gas-phase EI fragmentation pathway AlI2 + e⁻ → AlI + I⁺ + 2e⁻
functional: CCSD(T)//ωB97X-D3(BJ)
remark: not checked against measurements
thermochemical threshold at 0 K: 11.84 eV

ferroelectric orthorhombic phase of ZrO2 with 12.5% Ce on cation sites, the dopants filling neighbouring cation layers perpendicular to [100] one after another, stress-free, Zr28Ce4O64 cell, uniform polarization reversal with oxygen crossing the cation planes, through Pbcm
functional: r2SCAN+rVV10
volume per cation site (TS): 33.99 Å3
theoretical energy band gap (at the transition state): 2.3 eV

the gas-phase ligand exchange ScCl3 + SiH2I2 → ScCl2I + SiH2ClI
functional: transition-state theory with Eckart tunneling on CCSD(T)//ωB97X-D3(BJ)
remark: not checked against measurements; its basis overbinds saddles with such heavy atoms, so the barrier is probably too low
decadic logarithm of the reaction rate constant in cm³ per molecule per second at 100 °C in the high-pressure limit: -16.5
decadic logarithm of the reaction rate constant in cm³ per molecule per second at 200 °C in the high-pressure limit: -16.2
decadic logarithm of the reaction rate constant in cm³ per molecule per second at 300 °C in the high-pressure limit: -16.0
decadic logarithm of the reaction rate constant in cm³ per molecule per second at 400 °C in the high-pressure limit: -15.8

the gas-phase ion-pair formation e⁻ + InF3(py) → InF2(py)⁺ + F⁻ + e⁻, py: pyridine
functional: PBE0-D3(BJ)//ωB97X-D3(BJ)
remark: not checked against measurements
thermochemical threshold at 0 K: 8.30 eV

reaction HCl + Sn(OH)3(OGa(OH)2(H2O)) → Ga(OH)3(H2O) + SnCl(OH)3 in aqueous solution, undissociated molecules at 1 mol/L in pure water, no explicit solvent
functional: ωB97M-V/SMD//B3LYP-D4
remark: checked against only a few measurements
ΔrG(25 °C): -56.3 kJ/mol
electronic reaction energy ΔE: -40.6 kJ/mol

bixbyite In2O3, Al(i), charge +3, no free-carrier scattering, 1e20 defects/cm³
functional: HSE06 (partly with r2SCAN force constants) + T-matrix and Boltzmann transport
remark: the same calculation in r2SCAN missed its lab check on dopants that give free carriers; the defect's scattering is probably a little low
average phonon-defect relaxation rate 1/τ at 0.5 THz, force-constant change only: 0.25 ns⁻¹
average phonon-defect relaxation rate 1/τ at 1 THz, force-constant change only: 5.6 ns⁻¹
average phonon-defect relaxation rate 1/τ at 1.5 THz, force-constant change only: 49 ns⁻¹
average phonon-defect relaxation rate 1/τ at 2 THz, force-constant change only: 110 ns⁻¹
average phonon-defect relaxation rate 1/τ at 3 THz, force-constant change only: 150 ns⁻¹
average phonon-defect relaxation rate 1/τ at 4 THz, force-constant change only: 150 ns⁻¹

monoclinic AuAl intermetallic in P21/m
functional: r²SCAN
remark: not checked against measurements
SF, summed over both spins: 22.5 Å⁻²
⟨vF⟩: 11.8 ×10⁵ m/s
Fermi-level DOS per atom: 0.215 states/(eV atom)

cyclo[C(CH2CH3)(SiH3)CHCHCHCH] adsorbed on Ni/Si-terminated NiSi(010) (axes b < a < c)
functional: detailed balance with unit sticking on optB88-vdW//rev-vdW-DF2
remark: the same calculation in rev-vdW-DF2 missed its lab check on binding energies
log10 of the rate constant for desorption in s⁻¹ at 200 °C: -6.1
log10 of the rate constant for desorption in s⁻¹ at 300 °C: -1.5
log10 of the rate constant for desorption in s⁻¹ at 400 °C: 1.7

amorphous Al2O3 with 7.2 OH per nm², carrying the product of MoF6 → MoF5* + F* (with one of the surface's O pulled off it and onto the Mo in the product's settled form, so that the unit has no bond to the surface), reaction MoOF5* + H2 → MoHF5(OH)*, 1.11 nm² cell
functional: r2SCAN+rVV10
remark: not checked against measurements; one patch of a glass that a learned potential made; the precursor's own reaction is doubtful; the slab has a lower form
activation energy Ea referenced to the adsorbed state: 2.24 eV
energy of the transition state with respect to the separated reactants: 2.13 eV
final-state energy with products adsorbed, relative to reactants at infinite separation: 1.15 eV

amorphous Ga-Zn oxide (Ga:Zn = 1:2), Zn atom (bonded to 4 O; 2.62 Å from the defect) at interstitial H (charge -1; as H on metal; nearest metals Zn at 1.7 Å, Zn at 1.7 Å, Zn at 2.6 Å, Ga at 2.6 Å and Zn at 3.4 Å)
functional: r²SCAN
remark: not checked against measurements; a learned potential made the glass; usually not the lowest form at this charge; without the cell's charged background, about 0.2 eV higher per unit of positive charge; with the core hole its sign may differ
Zn 1s binding energy shift without final-state effects, relative to the Zn average in the defect-free film: 0.19 eV
initial-state Zn 1s core-level shift (CLS) from the same atom's binding energy in the pristine structure: 0.13 eV

gaseous ZnCl2(C2H4), name: dichloro(ethylene)zinc
functional: ωB97M-V//ωB97X-D3(BJ)
C 2p contribution to the orbital occupied by the extra electron at the optimized anion geometry: 83 %
Zn 4s contribution to the orbital occupied by the extra electron at the optimized anion geometry: 5 %
fraction of the relaxed anion's excess-electron orbital outside the occupied free-atom shells: 5 %
r.m.s. radius of the attached electron's orbital in the geometry-optimised anion: 1.9 angstrom

gas-phase reaction HfCl4 + SiH(NH2)3 → HfHCl3 + SiCl(NH2)3, second reactant: a molecular model of a hydride on nitride; surface modeled: silicon nitride
functional: transition-state theory with Eckart tunneling on CCSD(T)//ωB97X-D3(BJ)
remark: not checked against measurements; in ωB97M-V at 300 °C it's limited by the products' separation, so only an upper bound; the pair has a much lower bound form, so the molecule may stay on the site instead; another of the model's groups binds in the highest saddle, which may lie too low; a lower saddle may exist; overstated, as the saddle lies below the reactants; the pair may be trapped as a complex; its basis overbinds saddles with such heavy atoms, so the barrier is probably too low
decadic logarithm of the reaction rate constant in cm³ per molecule per second at 100 °C in the high-pressure limit: -21.0
decadic logarithm of the reaction rate constant in cm³ per molecule per second at 200 °C in the high-pressure limit: -18.3
decadic logarithm of the reaction rate constant in cm³ per molecule per second at 300 °C in the high-pressure limit: -16.7
decadic logarithm of the reaction rate constant in cm³ per molecule per second at 400 °C in the high-pressure limit: -16.0

bare Mo(110) surface, C atom (bonded to H, 2 C and Hf; one of 10 alike) of intact adsorbed HfCp2Cl2, coverage 0.89 per nm²
functional: r2SCAN+rVV10
remark: at best metastable, as a reacted form is lower
length of the C–H bond: 1.08 angstrom
smallest bonded C–C distance: 1.41 angstrom
longest C–C bond length: 1.42 angstrom
length of the C–Hf bond: 2.52 angstrom
vertical distance above the highest heavy atom of the adsorbate-free surface: 4.1 angstrom

an extra Ag atom in hydrogenated amorphous silicon, with 10% H, mean over cells' lowest sites
functional: PBEsol on r2SCAN geometries
remark: not checked against measurements; a learned potential made the glass
(1−/1+) thermodynamic transition level above the valence band edge: 0.45 eV

Ir monomer on Rh(111)
functional: GGA-PBEsol
remark: functionals disagree on its spin
shortest distance to an Rh atom at the most stable adsorption site: 2.41 angstrom
adatom z coordinate at its ground-state site, with the clean surface's topmost atom at z = 0: 1.79 angstrom
Bader partial charge at the energetically preferred site: -0.11 e
absolute value of the Hirshfeld-projected spin moment on the adatom, most stable site: 0.00 μB
ΔE_hcp-fcc: -0.029 eV

O vacancy in the vicinity of the a-InGa3Zn2O8/a-HfO2 interface, 6.3 Å into the amorphous InGa3Zn2O8 from interface 1
functional: HSE
remark: one site in one model; shallow levels aren't counted; a nearby site is lower; a lower state of another sort isn't counted; a lower structure may be missing
q(EF = E_VBM), a-InGa3Zn2O8: 2 e
stable charge state at the CBM of amorphous InGa3Zn2O8: 0.00 e

glassy InGaZnO4, Ga atom (bonded to 4 O; 3.66 Å from the defect) at an O vacancy holding one H (charge +1; as H on metal; the missing O was bonded to 1 In and 3 Zn; nearest metals Zn at 1.8 Å, Zn at 2.0 Å, In at 2.2 Å, Zn at 2.6 Å and Ga at 3.3 Å)
functional: LAK on r2SCAN geometries
remark: such values missed their lab check; a learned potential made the glass
C_Q (e²qQ/h) of ⁷¹Ga: 11.1 MHz

cation-deficient wurtzite Al0.67Sc0.33N with 2.08% of cation sites vacant to compensate O on 6.25% of anion sites, stress-free, one quasi-random Al31Sc16N45O3 cell
functional: r2SCAN+rVV10
mass per unit volume: 3.355 g cm⁻³
effective polar phonon frequency normal to the c axis: 610 cm⁻¹
c-axis effective polar phonon wavenumber: 485 cm⁻¹

reaction Al(CH3CH(CH2)CH3)3I* + TiI3* → Al(CH3CH(CH2)CH3)2I* + Ti(CH3CH(CH2)CH3)I3* on Al-terminated γ-TiAl(110)
functional: harmonic transition-state theory on rev-vdW-DF2
remark: this method missed its lab check on barriers
log10 of the forward rate constant in s⁻¹ at 200 °C, per site at unit coverages: -0.4
log10 of the forward rate constant in s⁻¹ at 300 °C, per site at unit coverages: 1.8
log10 of the forward rate constant in s⁻¹ at 400 °C, per site at unit coverages: 3.2
log10 of the reverse rate constant in s⁻¹ at 300 °C, per site at unit coverages: 0.2

lateral C diffusion within the coincidence-lattice interface of Rh(111) on Ti-terminated TiN(111), matched at 16:13 surface cells, rotated by 13.9°, TiN strained by -0.4% and -0.4%
functional: GGA-PBEsol
remark: the same calculation in r2SCAN missed its lab check; an idealized interface; metastable, as the host can rebuild around the defect
ΔE for moving the solute from its most stable bulk Rh site to the segregation site (negative = downhill): -0.78 eV

Al3Sc in Pm-3m, Mg on Al's site at the antiphase boundary on (111), with a shift of 1/2[1-10]
functional: r2SCAN (VASP)
remark: not checked against measurements
segregation energy at the site closest to the fault plane (negative = bound): 0.093 eV
E_seg at the most stable site near the fault, negative for binding: -0.292 eV
change in the fault energy per 1% of sites (of the Al sites, estimated for a dilute random solution): 0.6 mJ/m²

the aqueous cleavage of the Si-N bond of SiF3-N(SiH3)2 (a cluster model of silicon nitride) by HCl, 3 further explicit waters, etchant at 1 mol/L, its parts already together, associative path
functional: PBE0-D3(BJ)/SMD//B3LYP-D4
remark: this method missed its lab check; ωB97M-V's Si-N barriers are far below those from measured etch rates
maximum Gibbs energy rise from the reactants or any minimum to a later transition state at 25 °C: 57.7 kJ/mol
log10 of the pseudo-first-order Eyring rate constant per bond in s⁻¹ at 25 °C and 1 mol/L preassociated etchant: 2.7

shorted metal-ferroelectric-metal structure of Pca2_1 ZrO2(111) with Ru(0001) as top and bottom electrodes, 6 cation planes thick, hcp Ru strained to fit the film, abrupt single-domain model, polarization counted from cubic fluorite
functional: RPBE on r2SCAN+rVV10 geometries
remark: the same calculation in r2SCAN+rVV10 missed its lab check; includes any change in the interface's bonding
switching-induced shift of the electron injection barrier (P away from minus toward the electrode): -0.20 eV

bare TiN(100), reaction [CH3S]* + Ru(tmm)(CO)3 → [CH3S]Ru(tmm)(CO)2* + CO (Ru(tmm)(CO)3 = tricarbonyl(trimethylenemethane)ruthenium) at a full inhibitor layer of methanethiol (bound by MeSH → CH3S* + ½ H2; 6.2 per nm²), 1.78 nm² cell, gas at 10 Pa
functional: transition-state theory on rev-vdW-DF2//r2SCAN+rVV10
remark: not checked against measurements; an unconfirmed saddle; its electronic state is in doubt; with estimated vibrations
log10(r_net / s⁻¹) per site at 150 °C, competing reactions neglected: -21.1
log10(r_net / s⁻¹) per site at 250 °C, competing reactions neglected: -17.5
log10(r_net / s⁻¹) per site at 350 °C, competing reactions neglected: -15.1